Computed values

Zr3Au3Cu2 (P-62m), Nb substituting for Zr, 1 in 9 by PBEsol → energy of substitution 1.07 eV
Pt8Ag (P-31m) by SevenNet-l3i5 (machine-learned potential) (remark: without LO-TO splitting) → top zone-centre optical mode 170 cm^-1
SrS3, thin (100)-oriented layer, around 13 Å in thickness by HSE06 → calculated Eg^dir 2.343 eV
Bi5SbSe3Te6 (Cm) by PET-OMAD-S+D3(BJ) (machine-learned potential) → ΔEf -0.26 eV/atom
MgMnGe (1 0 0) surface (P4/nmm), film thickness 7.7 Å by PBEsol → mean NN distance 2.523 Å, film thickness (nucleus to nucleus) 5.990 Å, shortest interatomic distance 2.392 Å
ordered BeSiAs0.5P1.5 (C2) by GAM → conduction-band effective mass 0.40 m_0
MnNi5Zn6 (0 0 1) surface (Immm), film thickness 16.9 Å by PBEsol → magnetic moment per atom 0.29 μ_B/atom
Zr2TiIr2RhIn3 (Amm2) by HSE06 → volume 18.0 A^3/atom
HfNbAg, thin (100)-oriented layer, about 8 Å thick, with copper in place of the outermost silver by r²SCAN → work function φ 3.66 eV
Ba2Ta2O7 (Cmcm), neutral Ba vacancy (12-fold site), 44-atom cell by PBEsol (remark: doubtful) → total magnetization of the cell 0.225 Bohr magnetons, max. atomic spin moment ms 0.021 Bohr magnetons
ScVO3 (0001) surface (R-3), film thickness 9.3 Å by HSE06 (remark: doubtful: it includes the strain energy of another functional's geometry) → surface energy per unit area 1.46 J m⁻²
InAlSe3 (Cc) by PET-OMat-S (machine-learned potential) → volume 28.5 A^3/atom
β-ZrSi (1 0 0) surface (Cmcm), film thickness 7.5 Å by PET-MAD-S 1.6 (machine-learned potential) → surface energy per unit area 2.41 J m⁻²
La6AsP2Se3 (C2/m), He_{i}× defect, 36 atoms/cell by r²SCAN → density of states N(E) averaged over approximately EF ± 0.4 eV 0.382 states/eV per atom
Ba2NH (R3m), V_{Ba}× defect (site 1 of 2), 28 atoms/cell by r²SCAN → average outward displacement of the defect's nearest neighbors 0.303 Å, greatest distance moved by any host atom 0.315 Å
ordered Nb2BSn0.5Ge0.5 (P-6m2), V_{Ge}× defect, 32-atom cell, μi = μi(pure element) by PBEsol → ΔEf 2.67 eV
Al11SiAs4Sb8 (Cm) by r²SCAN → calculated largest energy gap near the Fermi level 0.317 eV, calculated gap between the highest occupied and lowest unoccupied levels 0.000 eV
Hf2InC (R3m) by SevenNet-0 (machine-learned potential) → ΔEf -0.73 eV/atom
O3-NaTiS2 (R-3m), (11-20) surface, 13.9 Å film by BEEF-vdW → work function φ 3.90 eV
In6P2As3Sb (P2/m), (110) surface, 6.9 Å film by rMS-RPBEl → work function φ 4.38 eV
NaPbIrH6 (F-43m), (110) surface, 10.4 Å film by optB88-vdW (remark: doubtful: it includes the strain energy of another functional's geometry) → surface energy per unit area 0.38 J m⁻²
La3Pt2NiZnSn2 (Amm2) by PBEsol (remark: doubtful: the average over energy may be far from the value at the Fermi level itself, and can even change the other way) → density of states N(E) averaged over approximately EF ± 0.2 eV 0.587 states/eV per atom
Ge2Si (P31m) by AK13 → calculated largest energy gap near the Fermi level 1.059 eV, calculated gap between the highest occupied and lowest unoccupied levels 1.059 eV
Ag5In4 (P-1) by PET-OMAD-S (machine-learned potential) (remark: doubtful) → bulk modulus 73 GPa